Calculated properties

theta-Al2O3, Hf replacing Al adjacent to an Al monovacancy, charge -1, spin 1/2, on the Al site with 4 O at a mean 1.77 Å and the Al site with 6 O at a mean 1.93 Å, about Cs symmetry, nucleus: Al with 4 O at 1.75 to 1.79 Å, 4.33 Å from the atom with the most spin, mean of 2 alike by PBEsol on HSE06 geometries (remark: the isotropic part lacks core polarization) => isotropic ²⁷Al HFCC 1.21 MHz, axial part b of the aluminum-27 hyperfine interaction (A∥ = A_iso + 2b) 0.35 MHz
w-AlN, C replacing N adjacent to Zr replacing Al, charge -1, spin 1/2, about Cs symmetry, nucleus: Al with 1 C at 1.91 Å and 3 N at 1.91 to 1.93 Å, 3.29 Å from the atom with the most spin by r2SCAN on HSE06 geometries (remark: rough, as it's sensitive to the k-mesh; the isotropic part lacks core polarization) => isotropic ²⁷Al HFCC 23.2 MHz, axial part b of the aluminum-27 hyperfine interaction (A∥ = A_iso + 2b) 1.70 MHz